Simulation summary

C₄OZr₅ (space group R3̄m, no. 166) was studied in r2SCAN, where its modulus of rigidity (G) equals 154 GPa and its Young's modulus E equals 375 GPa.
Within r2SCAN, BaLa₂O₅Pd (space group P4/mbm, no. 127) is found to have a modulus of rigidity (G) of 52 GPa and a Young's modulus E of 137 GPa.
Pt₄Rb₃Tl₄ (space group I4̄3m, no. 217) was studied in r²SCAN+rVV10, where its modulus of rigidity (G) equals 23 GPa and its Young's modulus E equals 61 GPa.
Within r2SCAN, triclinic copper tungstate is found to have a modulus of rigidity (G) of 57 GPa and a Young's modulus E of 148 GPa.
BiCu3O6 (space group Cmmm) was studied in r2SCAN, where its modulus of rigidity (G) equals 61 GPa and its Young's modulus E equals 163 GPa.
AsGe₂Te₆ (space group C2/c, no. 15) was studied in r2SCAN, where its modulus of rigidity (G) equals 11 GPa and its Young's modulus E equals 30 GPa.
GeO (germanium monoxide) (space group P2₁2₁2₁, no. 19) was studied in r2SCAN, where its modulus of rigidity (G) equals 19 GPa and its Young's modulus E equals 47 GPa.
AlCo₈Zr₃ (space group R3m, no. 160) was studied in r2SCAN, where its modulus of rigidity (G) equals 52 GPa and its Young's modulus E equals 140 GPa.
Cu₅Mg (space group F4̄3m, no. 216) was studied in r2SCAN, where its modulus of rigidity (G) equals 46 GPa and its Young's modulus E equals 123 GPa.
Ba₂HgO₃ (space group R3̄m, no. 166) was studied in r2SCAN, where its modulus of rigidity (G) equals 11 GPa and its Young's modulus E equals 32 GPa.
Cd₄HgTe₅ (space group R3m, no. 160) was studied in r2SCAN, where its modulus of rigidity (G) equals 14 GPa and its Young's modulus E equals 38 GPa.
Ga8As7P (space group F-43m) was studied in r2SCAN, where its modulus of rigidity (G) equals 49 GPa and its Young's modulus E equals 120 GPa.